Calculated properties

PET-OMat-S (machine-learned potential) run on MgLa2Ni3Sb4 (P-4m2), neutral Sb vacancy (site 1 of 3), 30-atom cell, from the pure elements finished: formation energy = 1.17 eV
AM05 run on ordered In0.75Ga0.25S (Pm), neutral indium vacancy (site 1 of 3), 32-atom host supercell, chemical potentials taken from the elemental phases (remark: doubtful: it includes the strain energy of another functional's geometry) finished: formation energy = 3.48 eV
PBEsol run on Sn3Sb4 (P-43m), neutral antimony vacancy, supercell of 28 atoms, under antimony-rich conditions finished: formation energy = 1.05 eV
r2SCAN run on NiAgAl3 (P3m1), neutral silver vacancy, 45-atom host supercell, chemical potentials taken from the elemental phases finished: formation energy = 0.55 eV
MACE-MPA-0 (machine-learned potential) run on MnFe6CoB4 (Cmm2), neutral manganese-on-boron antisite defect (next to 2 B, 2 Co, 4 Fe and 2 Mn), 36-atom host supercell, chemical potentials taken from the elemental phases finished: formation energy = 2.48 eV
r2SCAN run on Ga8PAs4Sb3 (Cm), neutral antimony vacancy (site 3 of 3), 32-atom host supercell, chemical potentials taken from the elemental phases finished: formation energy = 2.83 eV
rev-vdW-DF2 run on LiYB4H16 (P-42m), neutral B vacancy, 44-atom cell, from the pure elements finished: formation energy = 2.67 eV
r2SCAN+D3(BJ)-ATM run on Ag10In3SnSb2 (Pm), neutral silver vacancy (site 1 of 10), 32-atom host supercell, chemical potentials taken from the elemental phases (remark: doubtful: it includes the strain energy of another functional's geometry) finished: formation energy = 0.60 eV
MACE-MPA-0 (machine-learned potential) run on CrRh2Se4 (P-1), neutral selenium vacancy (4-fold site), 28-atom host supercell, chemical potentials taken from the elemental phases finished: formation energy = 1.96 eV
LDA run on ZrTi2GeO8 (Cm), neutral oxygen vacancy (site 3 of 8), 36-atom host supercell, chemical potentials taken from the elemental phases (remark: doubtful: it includes the strain energy of another functional's geometry) finished: formation energy = 5.43 eV
r2SCAN run on HfCo3Al2 (P-3m1), neutral hafnium-on-aluminum antisite defect (next to 3 Al, 8 Co and 3 Hf), 36-atom host supercell, chemical potentials taken from the elemental phases finished: formation energy = 0.66 eV
LDA run on WMo5N6 (R32), neutral molybdenum vacancy (site 1 of 3), 48-atom host supercell, chemical potentials taken from the elemental phases (remark: doubtful: it includes the strain energy of another functional's geometry) finished: formation energy = -0.21 eV
HSE06 run on ZnBi2MnO6 (R3), neutral bismuth vacancy (site 2 of 2), 30-atom host supercell, chemical potentials taken from the elemental phases finished: formation energy = 6.10 eV
r2SCAN+D3(BJ)-ATM run on Sc5CuS8 (F-43m), neutral S vacancy (next to 4 Sc), 28-atom cell, from the pure elements finished: formation energy = 4.93 eV
HSE06 run on Ga7P6As (R3m), neutral phosphorus-on-gallium antisite defect (site 2 of 7), 42-atom host supercell, chemical potentials taken from the elemental phases (remark: doubtful: it includes the strain energy of another functional's geometry) finished: formation energy = 3.38 eV
HSE06 run on TiTaWRu (P4mm), neutral tungsten vacancy, 32-atom host supercell, chemical potentials taken from the elemental phases (remark: doubtful: it includes the strain energy of another functional's geometry) finished: formation energy = 3.00 eV
r2SCAN run on LaRhPdGa2 (P4/nmm), neutral palladium-on-rhodium antisite defect, 30-atom host supercell, chemical potentials taken from the elemental phases finished: formation energy = 0.22 eV
r2SCAN run on TaNbNi (Fmmm), neutral nickel vacancy, 36-atom host supercell, chemical potentials taken from the elemental phases finished: formation energy = 2.65 eV
r2SCAN+rVV10 run on Co5Ni2Ga (Amm2), neutral nickel-on-cobalt antisite defect (site 1 of 3), 32-atom host supercell, chemical potentials taken from the elemental phases (remark: doubtful: it includes the strain energy of another functional's geometry) finished: formation energy = 0.00 eV
HSE06 run on titanium(II) telluride (I4_1md), neutral tellurium vacancy, supercell of 36 atoms, under titanium-rich conditions (remark: doubtful: it includes the strain energy of another functional's geometry) finished: formation energy = 2.70 eV
BEEF-vdW run on Ba2LaZrO6 (C2/m), neutral Ba vacancy, 30-atom cell, from the pure elements (remark: doubtful: it includes the strain energy of another functional's geometry) finished: formation energy = 7.08 eV
LDA run on Y3PdZn3Si2 (P31m), neutral zinc vacancy, 27-atom host supercell, chemical potentials taken from the elemental phases (remark: doubtful: it includes the strain energy of another functional's geometry) finished: formation energy = 1.81 eV
MACE-MPA-0 (machine-learned potential) run on HgGa2S2Se2 (P1), neutral mercury vacancy, 35-atom host supercell, chemical potentials taken from the elemental phases finished: formation energy = 1.93 eV
HSE06 run on Ag2CuAl2 (R-3m), neutral aluminum vacancy, 35-atom host supercell, chemical potentials taken from the elemental phases (remark: doubtful: it includes the strain energy of another functional's geometry) finished: formation energy = 0.86 eV